Within rev-vdW-DF2, trigonal NbW2S4Se2 (P-3m1, trigonal) is found to have a density of states N(E) averaged over approximately E_F ± 0.2 eV of 0.443 states/eV per atom. Within LDA, hexagonal Zr4C2PSe (P-6m2, hexagonal) is found to have a density of states N(E) averaged over approximately E_F ± 0.2 eV of 0.380 states/eV per atom. orthorhombic Ti3VRu2Si4 (Amm2, orthorhombic) was studied in vdW-DF, where its density of states N(E) averaged over approximately E_F ± 0.2 eV equals 0.656 states/eV per atom, its spin polarization ratio near the Fermi energy equals 5.94 % and its largest on-site spin moment equals 0.899 μB. Within rev-vdW-DF2, trigonal Ge3S2Te4 (P3m1, trigonal) (at 2 GPa) is found to have a density of states N(E) averaged over approximately E_F ± 0.2 eV of 0.649 states/eV per atom. tetragonal LaCdIn2Al4 (P4/mmm, tetragonal) (+1.5% uniaxial strain along [110]) was studied in PBEsol, where its density of states N(E) averaged over approximately E_F ± 0.2 eV equals 0.359 states/eV per atom, its strain energy E_s equals 0.589 meV atom⁻¹ and its uniaxial tensile stress (negative in compression) equals 0.550 GPa. Within rSCAN, trigonal RuAg3Co2 (P3m1, trigonal) is found to have a density of states N(E) averaged over approximately E_F ± 0.2 eV of 0.653 states/eV per atom, a spin polarization ratio near the Fermi energy of -50.68 % and a largest on-site spin moment of 2.176 μB. tetragonal RhNi3Cu4 (I4/mmm, tetragonal) (at 15 GPa) was studied in PBEsol, where its density of states N(E) averaged over approximately E_F ± 0.2 eV equals 1.419 states/eV per atom, its spin polarization ratio near the Fermi energy equals -31.55 % and its largest on-site spin moment equals 0.343 μB. Within revTPSS, eta-AuSn4 (Ccce) (+3.6% uniaxial strain along [100], other dimensions held) is found to have a density of states N(E) averaged over approximately E_F ± 0.2 eV of 0.494 states/eV per atom. tetragonal ordered Cd0.5Zn0.5Te (P4/mmm, tetragonal) was studied in HSE06, where its density of states N(E) averaged over approximately E_F ± 0.2 eV equals 0.359 states/eV per atom and its average v_F equals 5.503 10⁵ m/s. orthorhombic Rh5Al3 (Cmmm, orthorhombic) (+2% biaxial strain in the (010) plane) was studied in r2SCAN, where its density of states N(E) averaged over approximately E_F ± 0.2 eV equals 0.565 states/eV per atom, its strain energy E_s equals 11.59 meV atom⁻¹ and its mean in-plane stress σ_∥ (positive = tensile) equals 6.442 GPa. Within vdW-DF-C09, orthorhombic V3PbC (Cmcm, orthorhombic) (on the lattice of V3GeC) is found to have a density of states N(E) averaged over approximately E_F ± 0.2 eV of 0.684 states/eV per atom. Within r2SCAN+rVV10, ZrSeTe (C2/m) is found to have a density of states N(E) averaged over approximately E_F ± 0.2 eV of 0.113 states/eV per atom, a VRH shear modulus G of 21.15 GPa, a modulus of elasticity (Hill average) of 50.73 GPa, a polycrystalline Poisson's ratio ν (Hill average) of 0.199, a polycrystalline longitudinal sound velocity of 3.130 km s⁻¹ and a polycrystalline shear wave velocity of 1.918 km s⁻¹. tetragonal FeTi2Si2 (P4/mbm, tetragonal) (on the lattice of FeTi2Ge2) was studied in WC, where its density of states N(E) averaged over approximately E_F ± 0.2 eV equals 0.629 states/eV per atom, its spin polarization ratio near the Fermi energy equals -3.32 % and its largest on-site spin moment equals 1.228 μB. hexagonal PtHg5 (P-62m, hexagonal) was studied in LDA, where its density of states N(E) averaged over approximately E_F ± 0.2 eV equals 0.338 states/eV per atom. cubic Mn2CoIn (F-43m, cubic) (+3.6% biaxial strain in the (001) plane) was studied in WC (remark: doubtful), where its density of states N(E) averaged over approximately E_F ± 0.2 eV equals 0.711 states/eV per atom, its average v_F equals 2.019 10⁵ m/s, its spin polarization ratio near the Fermi energy equals -7.26 %, its largest on-site spin moment equals 3.084 μB, its magneto-crystalline anisotropy energy per atom (positive values indicate an easy axis) equals -0.058 meV atom⁻¹ and its magnetocrystalline anisotropy energy density (positive for an easy axis) equals -0.676 MJ/m³. tetragonal Pd4Ni5 (I4/m, tetragonal) was studied in r2SCAN, where its density of states N(E) averaged over approximately E_F ± 0.2 eV equals 0.815 states/eV per atom, its spin polarization ratio near the Fermi energy equals -69.47 % and its largest on-site spin moment equals 0.991 μB. Within OFR2, tetragonal Zn2VSe4 (I-4, tetragonal) is found to have a density of states N(E) averaged over approximately E_F ± 0.2 eV of 0.377 states/eV per atom, a spin polarization ratio near the Fermi energy of 100 % and a largest on-site spin moment of 1.145 μB. Within WC, monoclinic ordered TiSi0.75Ge0.25 (P2/m, monoclinic) (+4.5% uniaxial strain along [100]) is found to have a density of states N(E) averaged over approximately E_F ± 0.2 eV of 0.593 states/eV per atom and a uniaxial tensile stress (negative in compression) of 4.559 GPa. Within PBEsol, monoclinic Hf2W3Ni (C2, monoclinic) (at 8 GPa) is found to have a density of states N(E) averaged over approximately E_F ± 0.2 eV of 0.900 states/eV per atom. Within rev-vdW-DF2, tetragonal CoRuNi4Zn2C2 (I4/mmm, tetragonal) is found to have a density of states N(E) averaged over approximately E_F ± 0.2 eV of 0.541 states/eV per atom. Within LDA, Sr2Pd3CuBi4 (P-4m2) is found to have a density of states N(E) averaged over approximately E_F ± 0.2 eV of 0.445 states/eV per atom. monoclinic Ti2NbTe4 (C2/m, monoclinic) (+2.25% biaxial strain in the (001) plane, other dimensions held) was studied in r2SCAN, where its density of states N(E) averaged over approximately E_F ± 0.2 eV equals 0.616 states/eV per atom, its spin polarization ratio near the Fermi energy equals 41.41 % and its largest on-site spin moment equals 0.782 μB. Y2Ag4In3 (P-3m1) was studied in r2SCAN-L, where its density of states N(E) averaged over approximately E_F ± 0.2 eV equals 0.326 states/eV per atom. tetragonal Pd6Si (P4/mmm, tetragonal) was studied in r2SCAN+SOC, where its density of states N(E) averaged over approximately E_F ± 0.2 eV equals 0.491 states/eV per atom.